First-principles data

InP [F-43m], ordered alloy with Mg on 1 of 8 In sites, neutral In7MgP8 cell of symmetry F-43m, in tension along [111], other stresses relaxed | r2SCAN | volumetric strain at a tensile strain of 1% 0.4 % | volumetric strain at a tensile strain of 2.5% 1.1 % | volumetric strain at a tensile strain of 5% 2.2 % | volumetric strain at a tensile strain of 7.5% 3.6 % | volumetric strain at a tensile strain of 10% 5.1 % | volumetric strain at a tensile strain of 12.5% 6.8 %
Fe [Im-3m], in shear on (110) along [001], other stresses relaxed | PBEsol | shear-induced dilatation at 1.4% shear strain 0.0 % | shear-induced dilatation at 3.5% shear strain 0.1 % | shear-induced dilatation at 7% shear strain 0.6 % | shear-induced dilatation at 10.5% shear strain 1.3 % | shear-induced dilatation at 14% shear strain 2.1 % | shear-induced dilatation at 17.5% shear strain 2.8 %
ruthenium [Fm-3m], compression ∥ [111], all other σij = 0 | r2SCAN (remark: past the first instability in r2SCAN) | relative volume change at 16% compressive strain -2.7 %
CdTe [F-43m], in compression along [110], other stresses relaxed | r2SCAN (remark: past the first instability in r2SCAN) | relative volume change at 12% compressive strain -5.4 % | relative volume change at 14% compressive strain -6.6 % | relative volume change at 16% compressive strain -7.8 % | relative volume change at 18% compressive strain -9.0 % | relative volume change at 20% compressive strain -10.2 % | relative volume change at 22% compressive strain -11.0 %
platinum dialuminide [Fm-3m], cubic fluorite phase, [221] tensile loading, zero lateral and shear stresses | r2SCAN | volumetric strain at a tensile strain of 1% 0.3 % | volumetric strain at a tensile strain of 2.5% 0.8 % | volumetric strain at a tensile strain of 5% 1.6 % | volumetric strain at a tensile strain of 7.5% 2.3 % | volumetric strain at a tensile strain of 10% 2.7 %
nickel monoaluminide [Pm-3m], under [221] uniaxial tensile stress | r2SCAN (remark: past the first instability in r2SCAN) | volumetric strain at a tensile strain of 10% 5.6 % | volumetric strain at a tensile strain of 12.5% 7.0 % | volumetric strain at a tensile strain of 15% 8.3 % | volumetric strain at a tensile strain of 17.5% 9.6 % | volumetric strain at a tensile strain of 20% 10.7 % | volumetric strain at a tensile strain of 22.5% 11.9 %
hafnium disulfide [P-3m1], 1T, (0001)[2-1-10] shear deformation, relaxed-stress conditions for all other components | r2SCAN+rVV10 (remark: the indices depend on the axes' setting, which may be turned 180° about c from the usual one) | shear-induced dilatation at 1.4% shear strain 0.0 % | shear-induced dilatation at 3.5% shear strain 0.3 % | shear-induced dilatation at 5.2% shear strain 0.5 % | shear-induced dilatation at 6.1% shear strain 0.7 % | shear-induced dilatation at 7% shear strain 0.9 % | shear-induced dilatation at 8.4% shear strain 1.3 %
cobalt [Fm-3m], under (111)[11-2] shear, all other stress components relaxed | PBEsol (remark: past the first instability in PBEsol) | shear-induced dilatation at 10.5% shear strain 0.4 % | shear-induced dilatation at 12.2% shear strain 0.4 % | shear-induced dilatation at 14% shear strain 0.6 % | shear-induced dilatation at 15.7% shear strain 0.7 % | shear-induced dilatation at 17.5% shear strain 0.8 % | shear-induced dilatation at 21% shear strain 1.0 %
gallium antimonide [F-43m], (100) biaxial tension, equal in-plane strains, zero out-of-plane normal stress | r2SCAN | dilatation (V − V0)/V0 at ε_biaxial = 12% 10.6 % | dilatation (V − V0)/V0 at ε_biaxial = 14% 10.6 % | dilatation (V − V0)/V0 at ε_biaxial = 16% 9.4 % | dilatation (V − V0)/V0 at ε_biaxial = 18% 7.2 % | dilatation (V − V0)/V0 at ε_biaxial = 20% -0.3 %
TiN [Fm-3m], ordered alloy with Ir on 1 of 8 Ti sites, neutral Ti7IrN8 cell of symmetry Fm-3m, in tension along [100], other stresses relaxed | r2SCAN | volumetric strain at a tensile strain of 1% 0.4 % | volumetric strain at a tensile strain of 1.75% 0.7 % | volumetric strain at a tensile strain of 2.5% 0.9 % | volumetric strain at a tensile strain of 5% 2.0 % | volumetric strain at a tensile strain of 7.5% 3.2 % | volumetric strain at a tensile strain of 10% 4.7 %
niobium trialuminide [I4/mmm], D022 structure, [001] tensile loading, all other stress components relaxed to zero | r2SCAN (remark: past the first instability in r2SCAN) | volumetric strain at a tensile strain of 17.5% 14.6 % | volumetric strain at a tensile strain of 20% 16.8 % | volumetric strain at a tensile strain of 22.5% 18.9 % | volumetric strain at a tensile strain of 25% 21.2 % | volumetric strain at a tensile strain of 27.5% 23.3 % | volumetric strain at a tensile strain of 30% 25.5 %
indium arsenide [F-43m], compression ∥ [111], all other σij = 0 | r2SCAN | relative volume change at 12% compressive strain -6.0 % | relative volume change at 14% compressive strain -6.9 % | relative volume change at 16% compressive strain -7.8 % | relative volume change at 18% compressive strain -8.9 %